DFT results

Formula, Space group, Case, Method, Remark, Result
boron nitride, -, "knocked-on nitrogen atom, hexagonal BN structure, bonded to 3 B, 192-atom cell at 0 K, at r2SCAN+rVV10's lattice, kicked about 3° off [-1010], 3° from pointing at a bonded neighbour, on a line that passes 0.1 Å from the B atom 1.4 Å ahead", r2SCAN molecular dynamics, -, maximum kinetic energy of any atom other than the PKA at a recoil energy of 11.9 eV 5.7 eV; maximum kinetic energy of any atom other than the PKA at a recoil energy of 17.2 eV 9.2 eV; maximum kinetic energy of any atom other than the PKA at a recoil energy of 20.6 eV 11.7 eV; maximum kinetic energy of any atom other than the PKA at a recoil energy of 24.8 eV 14.6 eV; maximum kinetic energy of any atom other than the PKA at a recoil energy of 29.7 eV 18.5 eV; maximum kinetic energy of any atom other than the PKA at a recoil energy of 35.7 eV 23.0 eV
clean InP(110) surface, -, "etch step (*P)2(*PF)InF → the surface without it + InF(g) (InF leaving; once the site has reacted with 1 F2), 1.47 nm² cell", rev-vdW-DF2//r2SCAN+rVV10, not checked against measurements, reaction energy to the separated products 1.99 eV
(CH3)2NNH2(ad) → CH3N(CH2)NH2(ad) + H(ad) on Cp/Ir(111) (Cp precoverage 1.9 × 10¹⁴ cm⁻²), -, 1.61 nm² cell, harmonic transition-state theory on rev-vdW-DF2, "this method missed its lab check on clean surfaces' barriers; the layer has a lower arrangement that the search missed; any barrier to entering the layer is left out; may be too fast, as any rise to the separated fragments isn't counted", "log10 γ (reaction probability per gas-phase collision with the surface, no blocking by the layer, 300 °C) -0.1"
clean Cu(100) single-crystal surface, -, "ordered monolayer of the alcohol C18H38O (R-OH → RO* + ½ H2, R = octadecyl), 4.51 molecules per nm², 2 per cell", BEEF-vdW on rev-vdW-DF2 geometries, this kind of calculation missed its lab check; such changes were mostly too negative, work function difference (coated minus uncoated) -1.35 eV
Cu_i near the a-Al2O3/a-InGaZn4O7 interface, -, "1.8 Å into the amorphous Al2O3 from interface 1, bonded to 4 O at charge +3, bonded to 4 O at charge +1", HSE06, one site in one model, "net spin magnetic moment in charge state +3 0.00 Bohr magnetons; Cu–O bond length, the shortest bond of the Cu atom, in charge state +3 1.766 angstrom; IAO charge of the Cu atom, charge state +3 1.38 e"
"missing oxygen atom in amorphous In-Sn-Zn oxide with In, Sn and Zn in the atomic ratio 3:1:2", -, "Fermi level at the conduction band minimum, against ½O2", DD-PBE0, "a learned potential made the glass; not checked against measurements; some of its traps are shallow in r2SCAN, and may ionise in a larger cell; at some sites another trap is over 1 eV lower", "formation energy standard deviation among defect sites, charge 0 0.39 eV"
amorphous indium gallium zinc oxide with an atomic ratio of In:Ga:Zn = 1:4:1, -, "O atom (neighbours Ga at 1.91 Å (which has 4 O), Ga at 1.94 Å (5 O), Ga at 2.04 Å (5 O), In at 2.51 Å (6 O); 2.64 Å from the defect) at an O vacancy holding one H (charge +1; as H on metal; the missing O was bonded to 2 Ga; nearest metals Ga at 1.8 Å, Ga at 2.4 Å, Zn at 2.7 Å, Ga at 2.9 Å and Zn at 3.0 Å)", r2SCAN, "not checked against measurements; a learned potential made the glass; without the cell's charged background, about 0.2 eV higher per unit of positive charge; with the core hole its sign may differ", "O 1s binding energy shift without final-state effects, relative to the O average in the defect-free film 0.91 eV; O 1s binding energy shift in the initial-state approximation, relative to the same atom without the defect 0.35 eV"
bare (010) β-Ga2O3, -, "N atom (bonded to 2 C and Hf) of intact adsorbed Hf(NMe2)4, coverage 0.73 per nm²", r2SCAN ΔSCF on r2SCAN+rVV10 geometries, "not checked against measurements; the surface is metastable, as it has a lower form; partly dissociated, with a bond stretched by over 18%; a bond of the surface opens", "N 1s BE shift from N attached to 2 C and one Hf in TDMAHf vapor 0.66 eV; initial-state contribution to the N 1s core-level shift relative to N bonded to 2 C and Hf in gas-phase Hf(NMe2)4 1.60 eV; N 1s BE shift, final-state part (ref. N bonded to 2 C and Hf in TDMAH gas) -0.94 eV"
Mo(NH)I3* → Mo(HI)NI2* on the Mo/N-terminated β-Mo2N(001) surface, -, -, RPBE//rev-vdW-DF2, "the program warned about an electronic state; only an estimate, as no saddle converged", activation barrier relative to the adsorbed reactant 2.29 eV
amorphous indium gallium zinc oxide with an atomic ratio of In:Ga:Zn = 4:1:1, -, "O atom (bonded to 2 In, 1 Ga and 1 Zn; 2.79 Å from the defect) at an O vacancy with one H 3.7 Å away (charge -1; as H on metal; the missing O was bonded to 4 In; the metals nearest to the vacant site are Ga at 1.7 Å, In at 1.7 Å, In at 1.8 Å, In at 3.2 Å and Zn at 3.6 Å)", LAK on r2SCAN geometries, "such values missed their lab check; a learned potential made the glass; it may ionize in a larger cell; metals trap two of the electrons, and in HSE06 such forms are almost never as stable as charge +1", ¹⁷O quadrupole coupling C_Q (eQV_zz/h) -1.40 MHz
zinc-blende gallium arsenide, No. 216, "As_{Ga}–V_{Ga}, charge 0, spin 1/2, about C1 symmetry, nucleus: As with 3 Ga at 2.43 to 2.46 Å, with the most spin", DD-PBE0 on HSE06 geometries, "probably depends on the cell's size; rough, as it's sensitive to the k-mesh", eQV_zz/h at the ⁷⁵As nucleus 54.1 MHz
α-cristobalite SiO2(101) with 4.9 single silanols per nm², -, "reaction O-H* + ZrCp(NMe2)3 → O-Zr(NMe2)3* + CpH (first ligand exchange), 1.63 nm² cell", transition-state theory on rev-vdW-DF2//r2SCAN+rVV10, r2SCAN+rVV10 missed its lab check on barriers; a barrierless path may exist; a higher saddle may lie on the way, log10(k/s⁻¹) from the adsorbed state at 100 °C 4.1; log10(k/s⁻¹) from the adsorbed state at 200 °C 6.1; log10(k/s⁻¹) from the adsorbed state at 300 °C 7.4; log10(k/s⁻¹) from the adsorbed state at 400 °C 8.3